| Crystal | Symmetry | System | Functional | Volume [Å³ per atom] |
|---|---|---|---|---|
| L12 FePd₃ | Pm3̄m | - | GGA-PBE | 14.7 |
| Cu₂CdSnO₄ | C2/m | biaxial ε∥ = -1.5%, (001) plane | PBE+U+D3(BJ) | 14.2 |